Calculated properties

[DFT (PBEsol)] Co3Ni2Si10 (#12): density of states within about 0.4 eV of the Fermi energy = 0.221 states/eV per atom
[DFT (PBE)] TiTaAl6 (Cmmm), Cd substituting for Al (site 3 of 3), under +1.5% of biaxial strain in the (001) plane ({110} on the underlying tetragonal axes), 1 in 24: density of states within about 0.4 eV of the Fermi energy = 0.349 states/eV per atom